## amorphous TiO2 surface bearing 4.1 OH groups per nm², reaction OH* + BuPO3H2 → O2P(OH)Bu* + H2O (BuPO3H2 = butylphosphonic acid), 1.46 nm² cell, gas at 10 Pa
transition-state theory on ωB97M-V//r²SCAN+rVV10 results
remark: r2SCAN+rVV10 missed its lab check on sticking probabilities; an upper limit; no saddle was found; one patch of a glass that a learned potential made; other bonds change too; the path is probably at a poor site; with estimated vibrations
log10(net TOF / s⁻¹) at 150 °C, without competing reactions: 4.3
log10(net TOF / s⁻¹) at 250 °C, without competing reactions: 4.3
log10(net TOF / s⁻¹) at 350 °C, without competing reactions: 4.3
log10(net TOF / s⁻¹) at 450 °C, without competing reactions: 4.2

## amorphous SiO2 slab bearing 4.1 OH per square nanometer of surface, band of the scissor of CH2 bonded to C and N (mixed with the antisymmetric deformation of CH3 bonded to N; the higher in wavenumber of 2 such; 2 modes per cell) at the reacting site after the step O-H* + Hf(NEtMe)4 → O-Hf(NEtMe)3* + HNEtMe, 1.5 nm² cell
r²SCAN+rVV10 results
remark: not checked against measurements; one small patch, and a learned potential made the glass; the product may have lower forms
out-of-plane IR intensity per cell: 0.1 km/mol

## interstitial O in amorphous Ga-Zn oxide (Ga:Zn = 5:1), at a site where it rests at charge 0 as a peroxide ion, with O bonded to Ga at 1.90 Å, and O bonded to Ga at 1.92 Å, Ga at 2.01 Å
DFT-r2SCAN results
remark: a learned potential made the glass; not checked against measurements, and a related check on crystals missed; one site in one model
(0/-2) thermodynamic transition level above the valence band edge: 0.70 eV

## pristine β-Si3N4(0001), band of the C-H stretch of CH3 bonded to C (mixed with the C-H stretch of CH2 bonded to C and N; the 2nd highest in wavenumber of 3 such; one mode per cell) at the reacting site after the step Hf(NEtMe)4 → Hf(NEtMe)3* + NEtMe*, 1.5 nm² cell
r²SCAN+rVV10 results
remark: the product may have lower forms
⟨d⟩ of the stretching bonds: 1.100 angstrom
Cartesian harmonic force constant k coupling the two atoms along their bond: 27.9 eV/Å²
proportion of the band due to the named motion: 54 %

## reaction SbCl2(SH)(g) → SbCl2(g) + SH(g)
PBE0-D3(BJ)//ωB97X-D3(BJ) results
remark: not checked against measurements
energy required to break the bond at T = 0 K: 2.59 eV

## oxygen interstitial (O_i) in a-In-Ga-Zn-O with In:Ga:Zn = 1:3:6, at a site where it rests at charge 0 as a peroxide ion, with O bonded to Ga at 1.88 Å, Zn at 2.04 Å, and O bonded to Ga at 1.99 Å, Zn at 2.00 Å
DFT-r2SCAN results
remark: a learned potential made the glass; not checked against measurements, and a related check on crystals missed; the RPA puts such levels lower in energy; one site in one model
(0/-2) thermodynamic transition level below the conduction band edge: 0.92 eV

## the reaction Mo(CH2CHCH2)Cp(CO)2* → MoCp(CO)2* + CH2CHCH2* on Mo(111)
harmonic transition-state theory on rev-vdW-DF2 results
remark: this method missed its lab check on barriers
log10(k1/s⁻¹), forward step, T = 200 °C: 11.0
log10(k1/s⁻¹), forward step, T = 300 °C: 11.6
log10(k1/s⁻¹), forward step, T = 400 °C: 12.1
log10 kb (s⁻¹ per site, unit coverages) at 300 °C: -3.3
log10 of the reactive sticking coefficient at 300 °C: 0.0

## I + Tl system (two neutral atoms in free space), lowest electronic state found, head-on collision, by centre-of-mass energy
scalar-relativistic Hartree-Fock results
remark: not checked against measurements; lacks spin-orbit coupling, which matters here
internuclear separation at closest approach for E = 1 eV: 2.191 angstrom
internuclear separation at closest approach for E = 3 eV: 2.084 angstrom
internuclear separation at closest approach for E = 10 eV: 1.873 angstrom
internuclear separation at closest approach for E = 30 eV: 1.614 angstrom
internuclear separation at closest approach for E = 100 eV: 1.311 angstrom

## clean (0001) surface of ruthenium, reaction Ti(NMe2)4 → C8H23N4Ti* + H* (by C-H scission; Ti(NMe2)4 = tetrakis(dimethylamido)titanium) at a full inhibitor layer of acetylacetone (enol) (bound by Hacac → C5H7O2* + ½ H2; 2.5 per nm²), less one molecule per cell,, 1.57 nm² cell
r²SCAN+rVV10 results
transition-state C–H distance (reacting atoms): 1.70 angstrom
transition-state H–Ru distance (reacting atoms): 1.75 angstrom
transition-state C–Ru distance (reacting atoms): 2.57 angstrom

## the reaction AlCl2F* → AlClF* + Cl* on Al/Rh-terminated RhAl(110)
RPBE//rev-vdW-DF2 results
remark: the saddle has no imaginary mode on a rigid slab
energy barrier for the surface reaction from the adsorbed initial state: 0.23 eV
TS energy vs. gas-phase reactant: -0.92 eV

## loss of one H atom from adsorbed AlH(CH3)2 to the surface, forming Al(CH3)2* and H*, on Al-terminated RuAl(100)
RPBE//rev-vdW-DF2 results
remark: this method puts whole depositions too far uphill
reaction energy with each species adsorbed separately: 0.76 eV

## wurtzite Al0.67Sc0.33N with Mg on 4.17% of the cation sites and Hf on 4.17% of the cation sites, stress-free, one quasi-random Al28Sc16Hf2Mg2N48 cell
DFT-HSE06 results
remark: this method missed its lab check
computed band gap (counting any defect levels): 4.28 eV

## In-Ga-Zn oxide (amorphous, 4:1:1 metal atomic ratio), O atom (bonded to 3 In and 1 Ga; to 2 In and 1 Ga without the defect; 3.00 Å from the defect) at an O vacancy holding two H (charge +2; as one H on metal and a hydroxyl; the missing O was bonded to 4 In; nearest metals In at 2.1 Å, In at 2.2 Å, In at 2.3 Å, In at 2.7 Å and In at 3.6 Å)
HSE06 on r²SCAN geometries results
remark: such values missed their lab check; a learned potential made the glass; includes a lasting rearrangement of the glass
C_Q (e²qQ/h) of ¹⁷O: 4.25 MHz

## low-density amorphous InGaZnO4 (4.75 g/cm³), Ga atom (bonded to 4 O at 1.79 to 1.87 Å), defect-free, quenched sample 4
HSE06 on r²SCAN geometries results
remark: such values missed their lab check; a learned potential made the glass; the sign means little, as η is near 1
C_Q(⁷¹Ga): -17.3 MHz

## adsorbed CH on the (211) surface of iridium, 1.09 nm² cell
rev-vdW-DF2 results
Φ at 12.8 adsorbates per nm²: 3.68 eV
Bader net charge per adsorbed species (mean) at 12.8/nm²: -0.31 e
Φ at 14.6 adsorbates per nm²: 3.63 eV
Bader net charge per adsorbed species (mean) at 14.6/nm²: -0.31 e
Φ at 16.4 adsorbates per nm²: 3.18 eV
Bader net charge per adsorbed species (mean) at 16.4/nm²: -0.29 e

## gas-phase CO⁺ formation via e⁻ + W(C2H4)(CO)4 → W(C2H4)(CO)3 + CO⁺ + 2e⁻
B2GP-PLYP-D3(BJ)//ωB97X-D3(BJ) results
remark: not checked against measurements
thermochemical threshold at 0 K: 16.04 eV

## wurtzite Al0.67Sc0.33N with Si on 4.17% of the cation sites and C on 4.17% of the anion sites, stress-free, one quasi-random Al30Sc16Si2C2N46 cell
r²SCAN+rVV10 results
cell volume per cation: 22.98 Å3
c/a lattice parameter ratio: 1.525
mean wurtzite internal parameter u: 0.3970

## F-43m InAs containing 5.6×10²⁰ cm⁻³ of Ge_As defects (3.12% of As sites), periodic array of neutral dopants, at the undoped r2SCAN+rVV10 lattice, no spin-orbit coupling
LAK on r²SCAN geometries results
remark: the same calculation in HSE06 missed its lab check
blue shift of the absorption edge: 0.289 eV
free-hole optical mass m_opt: 0.487 m_e
unscreened plasma frequency: 1.25 eV

## addition channel of the gas-phase MoO2Br2 + HCl reaction leading to MoO(OH)Br2Cl
transition-state theory with Eckart tunneling on PW6B95-D3(BJ)//ωB97X-D3(BJ) results
remark: not checked against measurements; part of the path wasn't followed, so the barrier may be higher; may be far slower at low pressure
log₁₀ of the second-order rate constant (cm³ molecule⁻¹ s⁻¹) in the infinite-pressure limit at 100 °C: -21.9
log₁₀ of the second-order rate constant (cm³ molecule⁻¹ s⁻¹) in the infinite-pressure limit at 200 °C: -20.2
log₁₀ of the second-order rate constant (cm³ molecule⁻¹ s⁻¹) in the infinite-pressure limit at 300 °C: -19.0
log₁₀ of the second-order rate constant (cm³ molecule⁻¹ s⁻¹) in the infinite-pressure limit at 400 °C: -18.1

## wurtzite GaN co-doped with Ca (33.3% of cation sites) and Nb (16.7% of cation sites), stress-free, one quasi-random Ga24Ca16Nb8N48 cell, single domain
r²SCAN+rVV10 results
clamped-ion C33: 307 GPa

## (2×1)-reconstructed Si(100) carrying one F on every dimer atom, etch step (*Si)2(*SiF)Si• + PF5(g) → (*Si)2(*SiF)SiF + PF4(g) (the dangling bond taking F from PF5), 1.18 nm² cell
HSE06-D3(BJ)//r²SCAN+rVV10 results
remark: this method missed its lab check on barriers; includes a rearrangement after desorption; its electronic state is in doubt; semilocal DFT tends to lower or remove radicals' barriers; the path was followed in a higher electronic state
maximum energy climb along the path through desorption, from any state to a later one: 0.78 eV

## monoclinic (P21/c) HfO2 with Sc on 12.5% of the cation sites and Ta on 12.5% of the cation sites, stress-free, one quasi-random Hf24Sc4Ta4O64 cell
DFT-HSE06 results
mean static dielectric constant at fixed strain: 17.9
smallest eigenvalue of the static εr tensor at zero strain change: 14.9
intermediate principal value of the clamped static dielectric tensor: 18.5
largest principal static dielectric constant at fixed strain: 20.5

## dissociation of adsorbed Cp into adsorbed cyclo[CCHCHCHCH] and an adsorbed H atom on the Si-terminated CoSi2(111) surface
optB88-vdW//rev-vdW-DF2 results
remark: the same calculation in rev-vdW-DF2 missed its lab check
energy barrier for the surface reaction from the adsorbed initial state: 0.81 eV

## interstitial Ga in amorphous SiO2, charge +2, mean over cells' lowest sites
DFT-r2SCAN results
remark: this method missed its lab check; a learned potential made the glass
nearest-neighbour distance from Ga: 1.89 angstrom